HSE06 run on rutile SnO2 (P42/mnm), W on Sn's site, charge +1, spin 1/2, about D2h symmetry, nucleus: Sn with 6 O at 2.05 to 2.10 Å, 3.22 Å from the atom with the most spin, mean of 2 alike (remark: sensitive to the k-mesh; the isotropic part lacks core polarization) finished: smallest-magnitude ¹¹⁹Sn A-tensor principal component = -1216 MHz, intermediate-magnitude principal value of the ¹¹⁹Sn hyperfine tensor = -1223 MHz, largest-magnitude principal value of the ¹¹⁹Sn hyperfine tensor = -1271 MHz